Simulation summary

Within DFT-PBEsol, As₂GaIn₅Sb₄ (C2) (+4.5% biaxial strain in the (001) plane, other dimensions held) is found to have a softest optical mode frequency at q = 0 (negative if unstable) of 44.79 1/cm. Within DFT-r2SCAN, the niobium osmium arsenide NbOsAs (F4̄3m) is found to have an electron effective mass of 0.30 m_0. Within PET-OMat-S (machine-learned potential), the barium strontium niobium oxide BaSrNb₂O₆ (Fm3̄m) (at 5 GPa) is found to have a mean atomic volume of 13.6 Å3/atom. the yttrium nickel zinc silicide Y₂NiZnSi₂ (Pmm2) (at 10 GPa) was studied in DFT-r2SCAN (remark: doubtful: the cell's symmetry or starting geometry may have kept it from a lower structure), where its largest Zn–ligand distance in the first coordination shell equals 2.354 Å and its volumetric strain equals -9.660 %.